low-density amorphous InGaZnO₄ (4.75 g/cm³), H atom (neighbours Ga at 1.57 Å (which has 3 O), Zn at 2.08 Å (4 O); nearest O at 2.43 and 2.77 Å) at an O vacancy holding one H (charge -1; as H on metal; the missing O was bonded to 2 In, 1 Ga and 1 Zn; nearest metals Zn at 2.1 Å, Ga at 2.2 Å, In at 2.6 Å, Ga at 3.2 Å and In at 3.2 Å) by HSE06 on r²SCAN geometries (remark: such values missed their lab check, which had only other elements; a learned potential made the glass; it may ionize in a larger cell; metals trap two of the electrons, and in HSE06 such forms are almost never as stable as charge +1; includes a lasting rearrangement of the glass) -> nuclear quadrupole coupling constant C_Q of ²H 0.083 MHz, η (EFG) 0.12